r2SCAN+rVV10//rev-vdW-DF2 predicts that the reaction Hdmap* → dmap* + H* on Al/Ni-terminated NiAl(110) (Hdmap: 1-dimethylamino-2-propanol, dmap: 1-dimethylamino-2-propoxide) (remark: not checked against measurements) has a ΔrE for separately adsorbed species of -0.92 eV. ωB97M-V/SMD//B3LYP-D4 predicts that the wet-etch step in which aqueous F⁻ breaks the Si-O bond of the SiO2 cluster model Si(OH)F2-OSiH3 (no further explicit waters, etchant at 1 mol/L, associative path) (remark: this method missed its lab check; with so few waters the separated reactants lie too high, so the etchant seems too reactive) has an electronic part (gas phase) of the Gibbs activation barrier at 25 °C of 68.1 kJ/mol, a ΔΔG‡_solv (continuum model, 25 °C) of 32.3 kJ/mol, a ΔZPE‡ at 25 °C of -6.3 kJ/mol, a thermal enthalpy term ΔH‡_therm of the Gibbs energy of activation at 25 °C of -0.5 kJ/mol and a ΔG‡ − ΔH‡ at 25 °C (entropic term, −TΔS‡) of -0.4 kJ/mol. a collision-limit estimate on r2SCAN-D4//PBE0-D3(BJ) with Lindemann falloff gives the gas-phase reaction SiI3OC(CH3)(CHC(CH3)(O)) → SiI2OC(CH3)(CHC(CH3)(O)) + I (remark: not checked against measurements) an upper-limit log10 k (k in s⁻¹) at 300 °C with 100 Pa of N2 as bath gas of 4.8. ωB97X-D3(BJ) gives the saddle point for the gas-phase WF6 + Zn(C2H5)2 → W(C2H5)F5 + Zn(C2H5)F ligand-exchange reaction (singlet reaction channel) a length of the breaking W–F bond of 1.89 Å, a Mayer bond order of the breaking W–F bond of 0.91, a length of the breaking Zn–C bond of 2.00 Å, a Mayer bond order of the breaking Zn–C bond of 0.77, a length of the forming W–C bond of 2.91 Å and a Mayer bond order of the forming W-C bond of 0.28. DD-RSH-CAM predicts that a palladium interstitial in alpha-aluminium oxide (remark: the guest may have taken a host atom's site) has a distance between Pd and its nearest neighbor O in the +4 charge state of 1.92 Å and a distance between Pd and its nearest neighbor O in the +3 charge state of 1.95 Å. r2SCAN with HSE06 band edges gives interstitial P in cubic SrTiO3 (space group Pm-3m) (remark: a lower state may be missing; a charge may not be stable; a further charge may be stable) a highest stable defect charge state of 5 e. DFT-r2SCAN gives an O atom (neighbours Ga at 1.89 Å (which has 4 O), Zn at 1.89 Å (2 O), Zn at 1.97 Å (4 O); 3.33 Å from the defect) at an O vacancy (charge +1; the missing O was bonded to 2 In and 1 Zn; nearest metals Zn at 1.9 Å, In at 2.3 Å, In at 2.5 Å, Ga at 3.1 Å and Ga at 3.8 Å) in InGaZnO4 (amorphous, low density, 5.24 g/cm³) (remark: not checked against measurements; a learned potential made the glass; this form is never the stable one in HSE06) an isotropic component of the ¹⁷O hyperfine tensor of -51.9 MHz, a principal ¹⁷O HFCC (smallest in magnitude) of -42.9 MHz, an intermediate-magnitude principal value of the ¹⁷O hyperfine tensor of -44.2 MHz and a ¹⁷O hyperfine coupling Azz (largest-magnitude principal value) of -68.5 MHz. r2SCAN+rVV10 gives HfO2 in space group Pca2₁ (No. 29) ((011) film, equibiaxial strain -1% (tensile positive)) a volume per cation of 32.73 Å^3, an average polar distortion amplitude per anion, measured from the fluorite positions of 0.293 Å and a half the trace of the in-plane stress tensor (tensile positive) of -4.1 GPa. B2GP-PLYP-D3(BJ)//ωB97X-D3(BJ) gives the gas-phase dissociative electron attachment e⁻ + GaBr3(thf) → GaBr2(thf)⁻ (as loosely held pieces) + Br (thf: tetrahydrofuran) (remark: not checked against measurements) a thermodynamic threshold (T = 0 K) of 1.30 eV. transition-state theory on rev-vdW-DF2//r2SCAN+rVV10 gives the reaction Ru(chd)(CO)3 → Ru(chd)(CO)2* + CO* (Ru(chd)(CO)3 = tricarbonyl(1,3-cyclohexadiene)ruthenium) at a full inhibitor layer of pyridine (bound by pyridine → C5H4N* + ½ H2; 4.5 per nm²) on clean TiN (100) facet (lateral cell area 1.78 nm², under 10 Pa of gas) (remark: not checked against measurements; a by-product's leaving isn't counted; a higher saddle may lie on the way; from a constrained structure, not a true saddle; its electronic state is in doubt; the product can fall back, so it assumes a further step that takes 1 s; with estimated vibrations) a log10 of the net turnover frequency in s⁻¹ at 150 °C, neglecting competing reactions of -29.0, a log10 of the net turnover frequency in s⁻¹ at 250 °C, neglecting competing reactions of -26.4 and a log10 of the net turnover frequency in s⁻¹ at 350 °C, neglecting competing reactions of -24.6. ωB97X-D3(BJ) predicts that gaseous AlCl2(OPh) (name: dichloro(phenoxo)aluminium) has a Hirshfeld charge on Al of 0.62 e, a Hirshfeld charge on each Cl atom of -0.18 e and a Hirshfeld charge on the phenoxo ligand of -0.25 e. r2SCAN+rVV10 predicts that the band of the C-C stretch of CH bonded to two C and Ru (mixed with the bend of CH bonded to two C and Ru; the lower in wavenumber of 2 such; 2 modes per cell) at the reacting site after the step O-H* + Ru(EtCp)(dmpd) → O-Ru(EtCp)* + Hdmpd (dmpd = 2,4-dimethylpentadienyl) on α-cristobalite SiO2(101) with 4.9 single silanols per nm² (1.6 nm² cell) (remark: such values missed their lab check in r2SCAN+rVV10; the product may have lower forms) has a ν̃_harm of the band's lowest-wavenumber component of 1376 cm-1 and a maximum harmonic wavenumber among the band's modes of 1390 cm-1.